Computed values

Q: What does RPBE give for the Sc15Zr21B4C36(001) surface (space group No. 8) (remark: on the second side of (001), O next to Sc, H to C)?
A: The DFT-RPBE energy of side-by-side H2O dissociation products is -1.11 eV.